According to r²SCAN, TiVPt2 in P4/mmm has a mean Bader basin volume (Ti) of 9.4 Å³, a mean Bader basin volume (V) of 10.3 Å³ and a mean Bader basin volume (Pt) of 19.9 Å³.

At the r²SCAN level, SrAu2Al2 in P4/nmm shows a width of hyperbolic range of 0.00 eV and a mean interband ε2 from 800 to 2500 nm of 45.

According to r2SCAN+rVV10, ScSe2S in Cmcm has a formation energy of -1.24 eV per atom.

According to r2SCAN+rVV10, Y4GeTe2Se in P2/m has a computed band gap of 0.00 eV.

According to r2SCAN+U, Sr3Fe2SnO9 in P-3m1 has a resistivity times mean free path along worst axis of 97.8 ×10⁻¹⁶ Ω m² and a spin polarisation of current of 99 %.

At the r2SCAN+U+rVV10 level, CoICl in Pna21 shows a distance to the next valence band of its spin of 0.08 eV.

According to r²SCAN, Sr2Rh3AgSn4 in P-4m2 has a volume of 22.9 Å³ per atom.

According to r²SCAN, Pd5Cu3 in Cmmm has an interband ε2 (0.5 eV) of 54, an interband ε2 (0.75 eV) of 38, an interband ε2 (1 eV) of 33, an interband ε2 (1.25 eV) of 28, an interband ε2 (1.5 eV) of 24 and an interband ε2 (2 eV) of 17.